Calculated properties

Sr2Ag2Te (space group P-3m1) / r2SCAN+rVV10 / magnetic moment 0.00 μB/atom
Rb2TeSeS (space group Cm, no. 8) / r2SCAN+rVV10 / magnetic moment 0.00 μB/atom
KVMoO6 (space group P-1, no. 2) / r²SCAN / magnetic moment 0.00 μB/atom
Rb3PdAuO4 (space group Cmcm, no. 63) / r²SCAN / magnetic moment 0.00 μB/atom
InSiHS (space group P21/m, no. 11) / r2SCAN+rVV10 / magnetic moment 0.00 μB/atom
Ra2Mo3As3 (space group P-6m2, no. 187) / r2SCAN+rVV10 / magnetic moment 0.00 μB/atom
PuPt4Ge12 (space group Im-3) / r²SCAN / magnetic moment 0.00 μB/atom
Ag2ScO2 (space group P-3m1, no. 164) / r²SCAN / magnetic moment 0.00 μB/atom
CsCd4SnAs2 (space group P4/mmm) / r²SCAN / magnetic moment 0.00 μB/atom
CaGaSn (space group Pnma, no. 62) / r²SCAN / magnetic moment 0.00 μB/atom
AgBr (space group P-3m1, no. 164) / vdW-DF-cx / magnetic moment 0.00 μB/atom
KSbSe2 (space group Cc, no. 9) / r2SCAN+rVV10 / magnetic moment 0.00 μB/atom
MoAs2Te2 (space group P3m1, no. 156) / r2SCAN+D4 / magnetic moment 0.00 μB/atom
KNa3Ra2 (space group P63/mmc) / r²SCAN / magnetic moment 0.00 μB/atom
Li2MgPb3 (space group P-3m1, no. 164) / r²SCAN / magnetic moment 0.00 μB/atom
Ag2SeO3 (space group P31m, no. 157) / r2SCAN+rVV10 / magnetic moment 0.00 μB/atom